formula, space group, system, theory, result
Zr2Co6C, Fm-3m, (311) surface, r2SCAN, surface energy 2.40 J/m²
Sc4ZrN5, Immm, -, r2SCAN, energy of formation -2.17 eV per atom
Ta2BC, Cmcm, -, PBEsol, density 14.29 g/cm³; energy above competing phases 34 meV/atom; states at Fermi level 0.33 per eV per atom
LiNb13O33, C2/m, -, "r2SCANh, of the electrons alone, at long wavelengths", birefringence 0.113; refractive index 2.143
AlSiO3, P-31m, -, r2SCAN, energy of formation -2.94 eV per atom
La2MgGeO6, R-3, -, HSE06, calculated band gap 6.12 eV
Sc3PtCu2, P-3m1, -, "the Boltzmann equation for a metal (r2SCAN, scaled by Ziman's formula, with PBEsol's spin-orbit correction)", "phonon-limited resistivity at 77 K by Ziman's formula in r2SCAN, with any correction for spin-orbit coupling 8.76 μΩ cm"
MnPd2Ag, I4/mmm, (213) surface, r2SCAN, work function 4.41 eV
LuBiS3, R3c, -, HSE06, calculated least direct gap 2.66 eV; calculated band gap with spin-orbit coupling 1.57 eV
Ag2Ga2SeS3, C2, -, "derived from AMSET without the carriers' screening of phonons (r2SCAN's bands fitted to HSE06's, with spin-orbit coupling), and from the phonons' Boltzmann equation (r2SCAN)", peak figure of merit with electrons at 600 K for the lattice scaled from 300 K 0.488
CuNiMnO4, Imma, -, r2SCAN+U, shear modulus 41 GPa; Young's modulus 113 GPa
SrMgCl4, I4_1/a, -, HSE06, calculated least direct gap 6.64 eV